Compound	Space group	System	Method	Remark	Effective formation energy at 300 °C in the stoichiometric crystal [eV]	Apparent defect formation energy at 300 °C, 0.2 at.% excess Pt [eV]	Apparent defect formation energy at 300 °C, 0.2 at.% excess Si [eV]
diplatinum silicide (Pt2Si)	I4/mmm, No. 139	Pt interstitial, in an open site, not as a dumbbell, lowest such form found	r2SCAN + dilute-defect thermodynamics	not checked against measurements	2.87	2.29	3.83